vdW-DF-cx predicts that PtSrBa (R-3m) has a net magnetic moment of 0.0 μB/atom.